First-principles data

| compound | space group | case | theory | result |
|---|---|---|---|---|
| tetragonal UOBr | P4/nmm, #129 | - | r2SCAN+rVV10 | calculated least direct gap 0.83 eV |
| LaNi2O6 | P-31m | - | r2SCAN+U | magnetic moment 0.1 μB per atom |
| stannite Cu2CdSiTe4 | I-42m | element: Cu | PBEsol, harmonic | root-mean-square displacement of Cu along one axis at 298 K by PBEsol 0.133 Å |
| BaMgMo2O8 | P-3m1 | - | HSE06 | magnetic moment 0.0 μB per atom |
| orthorhombic ScNiAl2 | Pnma, #62 | - | PBE | density 4.07 g/cm³; energy above competing phases 45 meV/atom; cohesive energy 4.55 eV/atom; states at Fermi level 0.62 per eV per atom |
| hexagonal RbAg4As2 | P63/mmc, #194 | - | r2SCAN+rVV10 | density 6.95 g/cm³; energy above competing phases 81 meV/atom; cohesive energy 2.93 eV/atom; states at Fermi level 0.26 per eV per atom |
| KCo2Sb2 | I4/mmm | - | r²SCAN | magnetic moment 0.0 μB per atom |
| triclinic NaPbVO4 | P-1, #2 | no spin | r²SCAN | volume 17 Å³ per atom |
| hexagonal GdIrIn | P-62m, #189 | - | r²SCAN | largest atomic moment 7.09 μB; magnetisation 0.00 T; size of the spin polarisation at Fermi level 0.0 %; lead of parallel spins over the best other order -4 meV per magnetic atom |
| hexagonal CoBO3 | P63/m, #176 | - | r2SCAN+U | magnetic moment 0.0 μB per atom |
| trigonal LuAgTe2 | P3m1, #156 | - | r2SCAN+rVV10 | magnetic moment 0.0 μB per atom |
| rhombohedral LiTaF6 | R-3, #148 | - | r²SCAN | volume 13 Å³ per atom |